Relaxed structures from a DFT study of a free-standing (111) film of 5 cation layers cut from polar orthorhombic (Pca21) Hf0.5Zr0.5O2; polar axis c, Hf and Zr in alternate planes, with 2 × (F⁻ added on the positive face and O replaced by F on the negative face) per 45 Å² cell

They can include metastable forms, forms that only their symmetry keeps from distorting, and reference structures, such as a clean host or a free molecule. Many lattices were held, and may come from another functional. Learned potentials proposed many of the starting structures, and made any amorphous part.

A film (4 F, 10 Hf, 38 O and 10 Zr atoms), relaxed in r2SCAN+rVV10:
62
Lattice="7.1419 0 0 3.5415 6.3552 0 0 0 28.1" pbc="T T F"
F 7.954 3.237 6.977
F 5.568 4.991 7.193
O 3.798 2.751 7.545
O 8.932 5.704 7.465
O 7.401 0.761 7.821
Zr 3.573 4.824 8.051
Hf 5.379 1.363 8.286
Zr 1.929 1.852 8.266
Hf 7.322 4.727 8.385
O 3.416 0.442 8.663
O 6.172 3.099 9.024
O 9.089 3.763 9.135
O 4.332 5.207 9.804
O 5.567 0.601 10.11
O 1.616 1.415 10.248
O 7.294 4.884 10.462
O 3.801 2.658 10.681
Zr 3.503 0.614 11.047
Zr 5.436 3.786 11.075
Hf 7.256 0.337 11.304
Hf 8.845 3.452 11.279
O 6.959 2.41 11.681
O 9.878 5.002 12.001
O 5.5 5.752 12.032
O 4.557 0.773 12.719
O 2.229 2.169 12.754
O 5.121 3.389 13.133
O 7.714 4.349 13.206
O 7.29 0.429 13.447
Zr 7.028 2.519 13.907
Zr 8.982 5.713 13.983
Hf 5.19 5.349 14.119
Hf 3.637 2.186 14.196
O 3.371 4.266 14.655
O 2.962 0.349 14.836
O 5.527 1.333 14.996
O 8.477 2.552 15.325
O 6.133 3.993 15.387
O 8.688 5.32 16.092
O 4.319 6.072 16.058
O 3.711 2.292 16.428
Zr 1.803 1.262 16.814
Zr 3.404 4.374 16.798
Hf 5.217 0.925 17.032
Hf 7.147 4.119 17.075
O 6.829 2.092 17.397
O 6.923 6.183 17.647
O 1.872 3.313 17.861
O 5.128 4.159 18.006
O 9.87 5.921 18.286
O 1.562 0.96 18.977
O 4.478 1.645 19.053
O 7.267 4.284 19.474
Zr 6.888 6.354 19.733
Hf 8.726 2.864 19.827
Zr 5.28 3.362 19.835
Hf 3.494 6.256 20.046
O 3.226 4.018 20.249
O 6.894 1.959 20.555
O 5.265 5.402 20.665
F 8.702 6.145 20.923
F 2.705 1.566 21.123
